Calculated properties

compound	system	theory	remark	result
surface reaction Al(CH3)2(ads) + RuF5(ads) → Al(CH3)2F(ads) + RuF4(ads) on Ru(0001)	-	rev-vdW-DF2	this method missed its lab check; only an estimate, as no saddle converged; a reactant or product has no intact minimum; the top lies below the separated reactants or products	transition-state energy relative to the separately adsorbed reactants -0.28 eV
gaseous ZrCl2(NEt2)⁻	singlet, anion of: dichloro(diethylamido)zirconium	PBE0-D3(BJ)//ωB97X-D3(BJ)	-	ΔE_elec(triplet − singlet) 0.04 eV
amorphous In-Zn oxide (In:Zn = 1:1)	12 O atoms (those within 4 Å of the defect) at an O vacancy (charge 0; the missing O was bonded to 3 In and 1 Zn; nearest metals Zn at 1.9 Å, In at 2.1 Å, In at 2.2 Å, In at 2.7 Å and Zn at 3.3 Å)	r²SCAN	not checked against measurements; a learned potential made the glass; the structure isn't a minimum in HSE06; it may ionize in a larger cell	mean initial-state ΔEB(O 1s) relative to the same atoms with no defect 0.13 eV
gas-phase reaction InH2(OEt) → InH3 + MeCHO	-	r²SCAN-D4//PBE0-D3(BJ)	not checked against measurements; the saddle lies below the separated products	HTS − H_reactants at 298 K, single step 91.7 kJ mol⁻¹
O vacancy with added H near the interface of amorphous Al2O3 on β-Ga2O3(-201)	d_int = 1.1 Å (in a-Al2O3, from interface #1)	r²SCAN	one site in one model; not checked against measurements	energy gain on capture of a free H atom (positive if bound) without change of the charge state +1 3.83 eV; binding energy (positive if bound) relative to a free H atom (Fermi level at the CBM of β-Ga2O3) 3.33 eV
the gas-phase dissociative ionization e⁻ + GeH3(vinyl) → GeH3⁺ + C2H3 + 2 e⁻	-	B2GP-PLYP-D3(BJ)//ωB97X-D3(BJ)	not checked against measurements	thermodynamic energy threshold E_thr at 0 K 11.57 eV
C penetration into Pd(111)	1.7 C atoms/nm², from the lowest-energy site within 2.15 Å below the surface to the lowest-energy site at a depth of 2.15–4.3 Å	r²SCAN+rVV10 on rescaled rev-vdW-DF2 geometries	-	overall energy barrier without zero-point correction 1.79 eV
V substituting for Ti in amorphous TiN	mean across local environments, one per site	PBEsol on r²SCAN geometries	not checked against measurements; a learned potential made the glass	formation energy of the substitutional atom, bulk V and Ti references 1.22 eV